Computed values

transition-state theory on RPBE//r²SCAN+rVV10 gives the reaction O-AlMe2* + N2H4 → O-AlMe(NHNH2)* + CH4 (co-reactant's ligand exchange; following O-H* + AlMe3 → O-AlMe2* + CH4; the grafted Al is bonded to one O and one OH of the surface) on SiO2(101) surface (α-cristobalite) bearing 4.9 OH/nm² as single silanols (A = 1.63 nm² per surface cell) (remark: r2SCAN+rVV10 missed its lab check on barriers) a lg(k/s⁻¹), adsorbed state → TS, at 100 °C of -1.2, a lg(k/s⁻¹), adsorbed state → TS, at 200 °C of 1.5, a lg(k/s⁻¹), adsorbed state → TS, at 300 °C of 3.3 and a lg(k/s⁻¹), adsorbed state → TS, at 400 °C of 4.6. transition-state theory on rev-vdW-DF2//r²SCAN+rVV10 predicts that the reaction PCl3(g) → PCl2* + Cl* (dissociative adsorption; the two halves go to opposite ends of two neighbouring dimers) at whichever two nearby dimer atoms give the lowest path (bare Si and bare Si) on clean Si(001)-(2×1) surface (A = 2.36 nm² per surface cell) (remark: r2SCAN+rVV10 missed its lab check on barriers) has a lg(k/s⁻¹), adsorbed state → TS, at 800 °C of 11.4 and a lg(k/s⁻¹), adsorbed state → TS, at 1000 °C of 11.6. transition-state theory on HSE06-D3(BJ)//r²SCAN+rVV10 with a CCSD(T) cluster correction predicts that the reaction CH3* + H* → CH4(g) (recombinative desorption) at the two atoms of the upper terrace's last dimer (Ge-CH3 and Ge-H) on otherwise H-covered Si(001)-2×1 with rebonded SB steps (4.73 nm² cell) (remark: r2SCAN+rVV10 missed its lab check on barriers) has a lg(k/s⁻¹) at 400 °C of -5.7, a lg(k/s⁻¹) at 600 °C of -1.3, a lg(k/s⁻¹) at 800 °C of 1.5 and a lg(k/s⁻¹) at 1000 °C of 3.4. transition-state theory on HSE06-D3(BJ)//r²SCAN+rVV10 predicts that the reaction CH3* + H* → CH4(g) (recombinative desorption) at an atom of a step's edge and the lower terrace's nearest (Si-CH3 and C-H) on otherwise hydrogen-terminated 4H-SiC(000-1) surface with steps one bilayer high (A = 2.62 nm² per surface cell) (remark: r2SCAN+rVV10 missed its lab check on barriers; a state with two lone dangling bonds may have a lower, spin-polarized form) has a lg(k/s⁻¹) at 1100 °C of 1.9, a lg(k/s⁻¹) at 1350 °C of 3.7 and a lg(k/s⁻¹) at 1600 °C of 5.0. transition-state theory on r²SCAN+rVV10 predicts that the reaction O-H* + AlMe2(OiPr) → O-AlMe(OiPr)* + CH4 (first ligand exchange) on hydroxylated hexagonal La2O3(0001), with 10.0 OH per nm² (1.20 nm² cell) (remark: this method missed its lab check on barriers; a higher saddle may lie on the way) has a lg(k/s⁻¹), adsorbed state → TS, at 100 °C of 2.1, a lg(k/s⁻¹), adsorbed state → TS, at 200 °C of 4.3, a lg(k/s⁻¹), adsorbed state → TS, at 300 °C of 5.7 and a lg(k/s⁻¹), adsorbed state → TS, at 400 °C of 6.7.